- clean RuAl(110) surface, C atom (in C12H13Ru; bonded to 2 C and Ru, and to Ru of the surface) of reacted (benzene)(1,3-cyclohexadiene)ruthenium (split into C12H13Ru (on Al and Ru) and H (on Ru)), coverage = 1.00/nm2: PBEsol ΔSCF on r²SCAN+rVV10 geometries (remark: not checked against measurements; other products may be lower) core-level C 1s binding-energy shift (relative to C bonded to H, 2 C and Ru in gaseous Ru(C6H6)(chd), C-C 1.42 to 1.43 Å, C-Ru 2.13 Å, after adding the adsorbate-free surface's work function) -0.68 eV
- monoclinic HfO₂(1̄11) chlorinated to 2.3 terminal and 6.9 bridging Cl per nm², C atom (bonded to H and 2 O) of intact adsorbed HCOOH, coverage = 0.76/nm2: r²SCAN ΔSCF on r²SCAN+rVV10 geometries (remark: not checked against measurements; less sure, as electrons probably drifted into a level that the hole pulls down) core-level C 1s binding-energy shift (relative to C bonded to H and 2 O in gaseous HCOOH) -0.37 eV, final-state (screening) part of the C 1s shift (relative to C bonded to H and 2 O in gaseous HCOOH) -2.18 eV
- Si0.5Ge0.5(100)-(2×1), with one Cl on each dimer atom, C atom (in CH3In; bonded to 3 H and In) of reacted InMe3 (split into CH3ClIn (with Cl from the slab, on Si) and C2H6 (with no bond to the surface)), coverage 0.82 per nm²: HSE06 ΔSCF on r²SCAN+rVV10 geometries (remark: not checked against measurements; one random arrangement of the alloy; other products may be lower) core-level C 1s binding-energy shift (relative to C bonded to 3 H and In in gaseous InMe3) -0.55 eV
- adsorbate-free Pd(111), C atom (in C2H5Ga; bonded to 2 H, C and Ga) of reacted GaEt3 (split into C2H5Ga (on Pd) and 2 × C2H5 (on Pd)), coverage = 0.95/nm2: RPBE ΔSCF on r²SCAN+rVV10 geometries (remark: not checked against measurements; other products may be lower) core-level C 1s binding-energy shift (relative to C bonded to 2 H, C and Ga in gaseous GaEt3, after adding the adsorbate-free surface's work function) -0.54 eV